Simulation summary

formula	system	method	remark	result
amorphous InGaZnO4 of low density (4.75 g/cm³)	96 O atoms, defect-free, quenched sample 5	r²SCAN	such values missed their lab check; a learned potential made the glass	overall mean magnitude of the ¹⁷O NMR quadrupolar coupling C_Q 3.96 MHz; ¹⁷O QCC C_Q (mean magnitude over the 66 oxygen atoms coordinated to 3 metal centers) 4.65 MHz; ¹⁷O QCC C_Q (mean magnitude over the 30 oxygen atoms coordinated to 4 metal centers) 2.44 MHz
amorphous In-Ga-Zn oxide (In:Ga:Zn = 2:1:2)	91 O atoms, defect-free, quenched sample 1	r²SCAN	such values missed their lab check; a learned potential made the glass	overall mean magnitude of the ¹⁷O NMR quadrupolar coupling C_Q 3.15 MHz; ¹⁷O QCC C_Q (mean magnitude over the 37 oxygen atoms coordinated to 3 metal centers) 4.40 MHz; ¹⁷O QCC C_Q (mean magnitude over the 54 oxygen atoms coordinated to 4 metal centers) 2.29 MHz
a-In–Ga–Zn–O with cation ratio In:Ga:Zn = 3:2:1	102 O atoms, defect-free, quenched sample 1	LAK on r2SCAN geometries	such values missed their lab check; a learned potential made the glass	overall mean magnitude of the ¹⁷O NMR quadrupolar coupling C_Q 3.45 MHz; ¹⁷O QCC C_Q (mean magnitude over the 51 oxygen atoms coordinated to 3 metal centers) 4.35 MHz; ¹⁷O QCC C_Q (mean magnitude over the 50 oxygen atoms coordinated to 4 metal centers) 2.51 MHz
a-In–Ga–Zn–O with cation ratio In:Ga:Zn = 1:1:2	90 O atoms, defect-free, quenched sample 6	LAK on r2SCAN geometries	such values missed their lab check; a learned potential made the glass	overall mean magnitude of the ¹⁷O NMR quadrupolar coupling C_Q 3.31 MHz; ¹⁷O QCC C_Q (mean magnitude over the 35 oxygen atoms coordinated to 3 metal centers) 4.71 MHz; ¹⁷O QCC C_Q (mean magnitude over the 54 oxygen atoms coordinated to 4 metal centers) 2.41 MHz
a-In–Ga–Zn–O with cation ratio In:Ga:Zn = 2:1:1	99 O atoms, defect-free, quenched sample 7	LAK on r2SCAN geometries	such values missed their lab check; a learned potential made the glass	overall mean magnitude of the ¹⁷O NMR quadrupolar coupling C_Q 3.52 MHz; ¹⁷O QCC C_Q (mean magnitude over the 54 oxygen atoms coordinated to 3 metal centers) 4.40 MHz; ¹⁷O QCC C_Q (mean magnitude over the 45 oxygen atoms coordinated to 4 metal centers) 2.47 MHz
a-In–Ga–Zn–O with cation ratio In:Ga:Zn = 3:1:1	98 O atoms, defect-free, quenched sample 3	HSE06 on r2SCAN geometries	such values missed their lab check; a learned potential made the glass	overall mean magnitude of the ¹⁷O NMR quadrupolar coupling C_Q 3.65 MHz; ¹⁷O QCC C_Q (mean magnitude over the 43 oxygen atoms coordinated to 3 metal centers) 4.76 MHz; ¹⁷O QCC C_Q (mean magnitude over the 53 oxygen atoms coordinated to 4 metal centers) 2.73 MHz
a-In–Ga–Zn–O with cation ratio In:Ga:Zn = 1:1:4	84 O atoms, defect-free, quenched sample 2	HSE06 on r2SCAN geometries	such values missed their lab check; a learned potential made the glass	overall mean magnitude of the ¹⁷O NMR quadrupolar coupling C_Q 3.09 MHz; ¹⁷O QCC C_Q (mean magnitude over the 22 oxygen atoms coordinated to 3 metal centers) 4.55 MHz; ¹⁷O QCC C_Q (mean magnitude over the 62 oxygen atoms coordinated to 4 metal centers) 2.57 MHz
amorphous Ga2O3	defect-free	LAK on r2SCAN geometries	such values missed their lab check; a learned potential made the glass	mean absolute C_Q(¹⁷O), avg. of 4 quenched samples 4.77 MHz; lowest per-sample mean magnitude of the ¹⁷O nuclear quadrupole coupling constant C_Q across 4 quenched samples 4.68 MHz; mean absolute C_Q(¹⁷O), max. of 4 quenched samples 4.88 MHz; scatter (1σ) of the mean size of the quadrupole coupling C_Q of ¹⁷O (over 4 quenched samples) 0.08 MHz; mean size of the quadrupole coupling C_Q of ⁷¹Ga (mean over 4 quenched samples) 16.5 MHz; mean size of the quadrupole coupling C_Q of ⁷¹Ga (lowest of 4 quenched samples) 16.1 MHz